Calculated properties

| Compound | System | Method | Remark | Minimum pseudocubic lattice parameter [Å] | Median of the three pseudocubic lattice parameters [Å] | Length of the longest pseudocubic cell edge [Å] |
|---|---|---|---|---|---|---|
| tetragonal (P42/nmc) Hf0.5Zr0.5O2 with Y on 6.25% of the cation sites and compensating vacancies on 1.56% of the O sites | clamped to the polar phase's (111) plane at +1% biaxial strain, in its own lowest orientation, one quasi-random Hf15Zr15Y2O63 cell | LDA | not checked against measurements; the tetragonal cell is distorted, and is tetragonal only on average | 5.049 | 5.058 | 5.131 |
| Al-doped antipolar orthorhombic Pbca ZrO₂ with 6.25% Al on the cation sites and 1.56% charge-compensating O vacancies on the O sites | ε_xx = ε_yy = -1% referred to the polar phase's (001) plane, this phase's own lowest-energy orientation, one SQS realization, Zr₃₀Al₂O₆₃ | r²SCAN+rVV10 | not checked against measurements | 4.993 | 5.095 | 5.204 |
| monoclinic P21/c Hf₀.₅Zr₀.₅O₂ with uncompensated V_O on 1.56% of the O sites | ε_xx = ε_yy = -2% referred to the polar phase's (001) plane, this phase's own lowest-energy orientation, one SQS realization, Hf₁₆Zr₁₆O₆₃ | LDA | not checked against measurements | 4.897 | 5.093 | 5.293 |